Calculations on a Zn atom (bonded to 4 O; 3.68 Å from the defect) at interstitial H (charge +1; as a hydroxyl; nearest metals Ga at 2.4 Å, In at 2.5 Å, In at 2.7 Å, In at 2.9 Å and In at 3.0 Å) in InGaZnO4 in the amorphous phase with r2SCAN meta-GGA (remark: such values missed their lab check; a learned potential made the glass) yield a ⁶⁷Zn quadrupolar coupling constant C_Q of 33.9 MHz and an EFG tensor asymmetry of 0.44.